First-principles data

(10$\bar{1}$0) surface of AlN with one OH group bonded to each outermost aluminum and one hydrogen atom to each outermost nitrogen, band of the Al-O stretch of O bonded to Al and Hf (mixed with the Hf-O stretch of O bonded to Al and Hf; one mode per cell) at the reacting site after the step O-H* + Hf(NMe2)4 → O-Hf(NMe2)3* + HNMe2, 0.9 nm² supercell
functional: r2SCAN+rVV10
remark: noisy force constants; the product may have lower forms
harmonic wavenumber: 901 cm-1
harmonic wavenumber with D in place of H: 908 cm-1

a-SiO$_2$ terminated by OH at an areal density of 4.1 nm⁻², band of the bend of OH bonded to Hf and Si (the lower in wavenumber of 2 such; one mode per cell) at the reacting site before the step (O)2HfCl2* + H2O → (O)2HfCl(OH)* + HCl (earlier: HfCl4 binds at O-H and loses Cl as HCl, then the grafted group loses Cl as HCl to another O-H), 1.5 nm² supercell
functional: r2SCAN+rVV10
remark: such values missed their lab check in r2SCAN+rVV10; one small patch, and a learned potential made the glass; less sure, as it couples to atoms that were held
harmonic wavenumber: 504 cm-1
harmonic wavenumber with D in place of H: 380 cm-1

2H-tungsten diselenide, (O$_\text{Se}$ + P$_\text{Se}$) complex, 2H polytype, at the measured lattice, charge -1, C3v symmetry, local vibrational mode: the 2nd highest of 5, 2-fold degenerate
functional: r2SCAN meta-GGA
harmonic wavenumber: 478 cm-1
harmonic wavenumber (¹⁸O in place of ¹⁶O at the defect's O): 451 cm-1

germanium, (B$_\text{Ge}$ + Sb$_\text{Ge}$) complex, at the measured lattice, charge 0, C3v symmetry, local vibrational mode: the 2nd highest of 2, mainly a stretch of Sb-B
functional: RPBE
harmonic wavenumber (64-site cell, one k-point): 488 cm-1